Computed values

Crystal	Symmetry	System	Theory	Computed energy gap [eV]
CaF6Ti(001) surface	Fm-3m	16.5 Å film	HISS	8.0
CaCo4Sn6	-	film, in (001) orientation,, about 9 Å thick (on the ordered crystal's own axes), with Pb for the outermost Sn	DFT-HSE06	0.0
BeSe2Zn(110) surface	Pmn21	10.2 Å film	HSEsol	2.4
Cu2NiSb2Sn2	Cm	-	PBEsol+DMFT	0.0
Co3Fe5Pd2(101) surface	P4/mmm	5.4 Å film	DFT-HSE06	0.0
Nb2PtS4Se2	C2/m	-	HSE06+D3(BJ)	0.0
SrInP	P4/nmm	(110) surface, 9.1 Å film	DFT-HSE06	0.0
CaPb2Te3(010) surface	Immm	9.6 Å film	DFT-HSE06	1.6